Calculated properties

We ran DFT (PBEsol) on ordered EuGa<sub>0.5</sub>Al<sub>1.5</sub> [R-3m, #166] (remark: doubtful) and found that its density of states within about 0.2 eV of the Fermi level is 1.191 states/eV per atom and its spin polarisation near the Fermi level is 64.33 %.
We ran DFT (PBEsol) on O<sub>6</sub>PdSr<sub>2</sub>Te [I4/m, #87] (fixed Sr<sub>2</sub>NiTeO<sub>6</sub> cell) and found that its density of states within about 0.2 eV of the Fermi level is 0.225 states/eV per atom.
We ran DFT (LDA) on AgAuPd<sub>2</sub> [Fm-3m, #225] (fixed Pd<sub>2</sub>AuIn cell) (remark: doubtful) and found that its density of states within about 0.2 eV of the Fermi level is 0.559 states/eV per atom and its mean Fermi velocity is 3.484 10⁵ m/s.
When As<sub>2</sub>SiZn [R3m, #160] is calculated with revPBE, the density of states within about 0.2 eV of the Fermi level is 0.147 states/eV per atom.
We ran LAK on Ag3Au3GaSb [R3m] and found that its density of states within about 0.2 eV of the Fermi level is 0.274 states/eV per atom.
We ran rev-vdW-DF2 on SbCoO2S [Pmm2] (remark: not the ground state) and found that its density of states within about 0.2 eV of the Fermi level is 0.414 states/eV per atom, its spin polarisation near the Fermi level is -35.71 % and its largest spin moment on one atom is 1.647 μB.
We ran rev-vdW-DF2 on CoFe<sub>3</sub>Te<sub>4</sub> [P-4m2, #115] (under biaxial strain of +1.5% in the (001) plane) and found that its density of states within about 0.2 eV of the Fermi level is 0.793 states/eV per atom, its spin polarisation near the Fermi level is 8.46 %, its largest spin moment on one atom is 2.017 μB, its energy relative to the unstrained cell is 2.967 meV/atom and its mean in-plane stress, positive in tension is 1.560 GPa.
When PdPtNi2 [P2/m] is calculated with r²SCAN+rVV10, the density of states within about 0.2 eV of the Fermi level is 0.630 states/eV per atom, the mean Fermi velocity is 4.549 10⁵ m/s, the spin polarisation near the Fermi level is -46.99 % and the largest spin moment on one atom is 1.025 μB.